Calculated properties

Rb2NiF5 (space group P4/mmm), spins ferromagnetic / PBEsol (remark: doubtful) / mean atomic volume 17.7 Å³ per atom